{"formula": "Σ11(113) grain boundary in Cu with Cl in hole 1 and its tight atom taken out, in a 2-fold cell", "xc": "PET-MAD (a learned potential)", "GB segregation energy E_seg per defect [eV]": -0.601, "grain boundary energy [J m⁻²]": 0.336, "grain boundary expansion [Å]": 1.03}
{"formula": "Σ5(310) GB in Cu with S substituted at the compressed site", "xc": "PET-MAD (a learned potential)", "GB segregation energy E_seg per defect [eV]": -0.837, "grain boundary expansion [Å]": 0.926}
{"formula": "a (10-15) grain boundary in Ru, second form, with its tight atom taken out, in a 2-fold cell", "xc": "PET-MAD (a learned potential)", "GB segregation energy E_seg per defect [eV]": -0.45, "grain boundary energy [J m⁻²]": 2.12, "grain boundary expansion [Å]": 0.346}
{"formula": "(202̄1) grain boundary in ruthenium with carbon occupying interstitial position 1", "xc": "r2SCAN (our DFT code, on a learned potential's structure, coarse mesh)", "GB segregation energy E_seg per defect [eV]": -0.953, "grain boundary energy [J m⁻²]": 0.373}
{"formula": "a (10-11) grain boundary in Ru with O in hole 2 and O in hole 3 and O for its tight atom, in a 4-fold cell", "xc": "PET-MAD (a learned potential)", "GB segregation energy E_seg per defect [eV]": -0.841, "grain boundary energy [J m⁻²]": -0.368, "grain boundary expansion [Å]": 0.453}
{"formula": "3-fold supercell of the Σ5(310) grain boundary in molybdenum with sulfur replacing the host atom at the large-volume site", "xc": "PET-MAD (a learned potential)", "GB segregation energy E_seg per defect [eV]": -1.34, "grain boundary expansion [Å]": 0.487}
{"formula": "a Σ5(310) grain boundary in Mo with O in hole 3 and C for its roomy atom and its tight atom taken out", "xc": "PET-MAD (a learned potential)", "GB segregation energy E_seg per defect [eV]": -1.54, "grain boundary energy [J m⁻²]": -0.365, "grain boundary expansion [Å]": 1.84}
{"formula": "Si-segregated Σ5(310) boundary in Rh (interstitial position 1)", "xc": "PET-MAD (a learned potential)", "GB segregation energy E_seg per defect [eV]": -1.26, "grain boundary energy [J m⁻²]": 0.47, "grain boundary expansion [Å]": 0.724}
{"formula": "Σ3(112) GB of Mo with C_i at site 1 and S_i at site 2 (2× cell)", "xc": "PET-MAD (a learned potential)", "GB segregation energy E_seg per defect [eV]": -0.61, "grain boundary energy [J m⁻²]": -0.217, "grain boundary expansion [Å]": 0.870}
{"formula": "Σ9(221) copper bicrystal with carbon impurities occupying the boundary's interstitial positions 2 and 3 as well as its large-volume substitutional position", "xc": "PET-MAD (a learned potential)", "GB segregation energy E_seg per defect [eV]": -0.822, "grain boundary energy [J m⁻²]": -1.19, "grain boundary expansion [Å]": 1.17}
{"formula": "Σ5(310) molybdenum grain boundary with co-segregated oxygen at interstitial position 1, carbon at interstitial position 2 and sulfur at the tight substitutional position", "xc": "PET-MAD (a learned potential)", "GB segregation energy E_seg per defect [eV]": -1.36, "grain boundary expansion [Å]": 1.50}
{"formula": "Σ11(113) Cu GB co-doped with C at the large-volume substitutional site and O at interstitial position 1", "xc": "r2SCAN (VASP, on a learned potential's structure, coarse mesh)", "GB segregation energy E_seg per defect [eV]": -0.944, "grain boundary energy [J m⁻²]": -2.50}
{"formula": "a Σ11(113) grain boundary in Mo with C in hole 2", "xc": "DFT-r2SCAN", "GB segregation energy E_seg per defect [eV]": -2.01, "grain boundary energy [J m⁻²]": 1.06, "grain boundary expansion [Å]": 0.404, "RA product [fΩ m²]": 1.008}
{"formula": "ruthenium (101̄3) grain boundary containing interstitial carbon (site 1) and interstitial oxygen (site 2)", "xc": "DFT-r2SCAN", "GB segregation energy E_seg per defect [eV]": -0.847, "grain boundary energy [J m⁻²]": -0.424, "grain boundary expansion [Å]": 0.726}
{"formula": "Ru (101̄3) grain boundary (structure 2) with S at interstitial site 1", "xc": "PET-MAD (a learned potential)", "GB segregation energy E_seg per defect [eV]": 0.182, "grain boundary energy [J m⁻²]": 1.05, "grain boundary expansion [Å]": 0.652}
{"formula": "Ru (101̄5) GB with C_i (site 1) + S_Ru (loose site)", "xc": "PET-MAD (a learned potential)", "GB segregation energy E_seg per defect [eV]": -0.864, "grain boundary energy [J m⁻²]": 0.834, "grain boundary expansion [Å]": 0.741}
{"formula": "W Σ11(332) grain boundary with O at interstitial site 3", "xc": "DFT-r2SCAN", "GB segregation energy E_seg per defect [eV]": -3.32, "grain boundary energy [J m⁻²]": 0.296, "grain boundary expansion [Å]": 0.520}
{"formula": "a Σ5(210) grain boundary in Co, second form, with S in hole 1", "xc": "PET-OMATPES (a learned potential)", "GB segregation energy E_seg per defect [eV]": -2.18, "grain boundary energy [J m⁻²]": -0.974, "grain boundary expansion [Å]": 0.796}
{"formula": "a Σ5(310) grain boundary in W with B in hole 1 and C in hole 2, in a 2-fold cell", "xc": "PET-MAD (a learned potential)", "GB segregation energy E_seg per defect [eV]": -3.13, "grain boundary energy [J m⁻²]": -1.01, "grain boundary expansion [Å]": 0.630}
{"formula": "a Σ9(221) grain boundary in Cu with C in hole 1 and S for its roomy atom and its tight atom taken out", "xc": "r2SCAN (our DFT code, relaxing)", "GB segregation energy E_seg per defect [eV]": -0.576, "grain boundary energy [J m⁻²]": 0.409, "grain boundary expansion [Å]": 1.40, "RA product [fΩ m²]": 0.952}
{"formula": "Ir Σ11(332) GB with Cl substituted at both its most open and its most compressed site", "xc": "PET-MAD (a learned potential, grain ang: 16, relaxed ang: 12)", "GB segregation energy E_seg per defect [eV]": -2.24, "grain boundary expansion [Å]": 1.29}
{"formula": "Σ3(112) grain boundary in Mo with O at interstitial site 1 and substitutional S at the loose site, in a 3-fold supercell", "xc": "PET-MAD (a learned potential)", "GB segregation energy E_seg per defect [eV]": -1.36, "grain boundary energy [J m⁻²]": -0.606, "grain boundary expansion [Å]": 0.599}
{"formula": "Rh Σ3(111) GB + V_Rh (loose site) + V_Rh (tight site) in a 4× cell", "xc": "r2SCAN (our DFT code, relaxing)", "GB segregation energy E_seg per defect [eV]": -0.141, "grain boundary expansion [Å]": 0.820, "RA product [fΩ m²]": 0.5024}
{"formula": "Rh Σ11(113) grain boundary with H at interstitial site 1", "xc": "LDA (Quantum ESPRESSO, on a learned potential's structure)", "GB segregation energy E_seg per defect [eV]": -0.205}
{"formula": "Σ27(115) copper grain boundary with the atom at its large-volume site removed", "xc": "DFT-r2SCAN", "GB segregation energy E_seg per defect [eV]": -0.177, "grain boundary energy [J m⁻²]": 1.77, "grain boundary expansion [Å]": 1.01, "RA product [fΩ m²]": 0.4141}
{"formula": "a Σ27(115) grain boundary in Rh with B in hole 1", "xc": "DFT-r2SCAN", "GB segregation energy E_seg per defect [eV]": -1.17, "grain boundary energy [J m⁻²]": 0.411, "grain boundary expansion [Å]": 0.503}
{"formula": "Ru (202̄3) GB with a compressed-site vacancy and with O segregated to interstice 1 and S to the expanded substitutional site", "xc": "PET-MAD (a learned potential)", "GB segregation energy E_seg per defect [eV]": -1.68, "grain boundary energy [J m⁻²]": 0.0348, "grain boundary expansion [Å]": 1.04}
{"formula": "Cu Σ11(332) grain boundary with O at interstitial site 1", "xc": "PET-MAD (a learned potential)", "GB segregation energy E_seg per defect [eV]": -0.925, "grain boundary energy [J m⁻²]": 0.274, "grain boundary expansion [Å]": 0.321}
{"formula": "Σ19(116) boundary in molybdenum with oxygen occupying interstitial position 2", "xc": "PET-MAD (a learned potential)", "GB segregation energy E_seg per defect [eV]": -2.15, "grain boundary expansion [Å]": 0.338}
{"formula": "a Σ5(210) grain boundary in Co with B in hole 1 and B for its tight atom", "xc": "PET-OMATPES (a learned potential)", "GB segregation energy E_seg per defect [eV]": -1.69, "grain boundary energy [J m⁻²]": -2.42, "grain boundary expansion [Å]": 0.758}
{"formula": "Ir Σ19(116) GB (model 2, V_Ir at the tight site)", "xc": "r2SCAN (VASP, on a learned potential's structure, coarse mesh)", "GB segregation energy E_seg per defect [eV]": -1.21, "grain boundary energy [J m⁻²]": 2.11}
{"formula": "Σ11(113) Ir GB co-doped with H (interstitial positions 1 and 2), S (large-volume substitutional site) and Si (small-volume substitutional site) in a 2-fold cell", "xc": "PET-MAD (a learned potential)", "GB segregation energy E_seg per defect [eV]": -0.54, "grain boundary energy [J m⁻²]": -0.955, "grain boundary expansion [Å]": 1.60}